ordered W₀.₂₅Mo₀.₇₅S₁.₅Se₀.₅ [Cm, monoclinic], Ta dopant on a Mo site (site 3 of 3), sublattice concentration 1/6
functional: PET-OMAD-S+D3(BJ) (machine-learned potential)
energy of substitution: -0.6 eV

TaNbN [P31m, trigonal], F dopant on a N site (site 2 of 2), sublattice concentration 1/9
functional: r2SCAN
energy of substitution: 2.6 eV

HfPN3 [Amm2], Si substituting for P, 1 in 6
functional: PBEsol
energy of substitution: -0.3 eV

MoSi2-type Hf2Cu [I4/mmm], Mn substituting for Hf, 1 in 18
functional: SCAN
remark: doubtful: it includes the strain energy of another functional's geometry
energy of substitution: 0.8 eV